Calculated properties

crystal  space group  system  functional  remark  result
cubic indium antimonide  F-43m  Tl_In at the ISF on the (111) plane, q = 0  PBEsol on rescaled r²SCAN geometries (VASP)  not checked against measurements  segregation energy at the site closest to the fault plane (negative = bound) 0.004 eV; E_seg at the most stable site near the fault, negative for binding -0.003 eV
gas-phase dissociative ionization e⁻ + GeH3(OtBu) → GeH2(OtBu)⁺ + H + 2 e⁻  -  -  B2GP-PLYP-D3(BJ)//ωB97X-D3(BJ)  not checked against measurements  reaction threshold energy from thermochemistry at 0 K 10.31 eV
gas-phase dissociative ionization e⁻ + phenol → Ph⁺ + OH + 2 e⁻  -  -  PBE0-D3(BJ)//ωB97X-D3(BJ)  -  reaction threshold energy from thermochemistry at 0 K 12.93 eV
gaseous Mn(MeCp)(CO)2  -  name: dicarbonyl(methylcyclopentadienyl)manganese  PBE0-D3(BJ)//ωB97X-D3(BJ)  not checked against measurements  vertical detachment energy of the anion 1.54 eV
acid hydrolysis of the Si–O bond in the low-k organosilicate cluster model Si(CH3)2F-OSiH3 by aqueous H3O⁺  -  3 additional explicit water molecules, 1 M etchant, associative mechanism  ωB97M-V/SMD//B3LYP-D4  this method missed its lab check; a structure keeps a stray imaginary mode; probably too high, as the hydronium must stay beside the bond  G(adduct intermediate) − G(separated reactants) at 25 °C 80.0 kJ/mol; G(TS2) − G(separated reactants) for the Si–O bond-breaking step at 25 °C 80.6 kJ/mol
gaseous Al(NEtMe2)  -  name: (ethyldimethylamine)aluminium  binary-encounter-Bethe (BEB) theory on Hartree-Fock orbitals with an ωB97M-V threshold  not checked against measurements  50 eV total electron ionisation (EI) cross-section 18.0 Å²; 70 eV total electron ionisation (EI) cross-section 18.1 Å²; 100 eV total electron ionisation (EI) cross-section 16.9 Å²; 200 eV total electron ionisation (EI) cross-section 12.8 Å²; 500 eV total electron ionisation (EI) cross-section 7.27 Å²; 1000 eV total electron ionisation (EI) cross-section 4.36 Å²
CH2C(O)CHCC/Co(0001) adsorption system  -  -  rev-vdW-DF2  -  closest C(ads)–Co(surf) contact 1.86 Å; closest O(ads)–Co(surf) contact 1.93 Å; maximum C–C bond distance in the adsorbate 1.48 Å; longest C–H bond in the adsorbed species 1.10 Å; intramolecular C–O bond length of the adsorbed species 1.32 Å
amorphous HfO2 film on amorphous Al2O3  -  O atom (bonded to 1 Al at 1.88 Å and 2 Hf at 2.05 to 2.16 Å; 2.8 Å from the defect's centre; 1.7 Å into the amorphous HfO2 from the interface) at an O vacancy (charge +2; 3.1 Å into the amorphous HfO2 from the interface) in a stack  HSE  one small model of the interface  net charge on O from ground-state IAO population analysis -0.83 e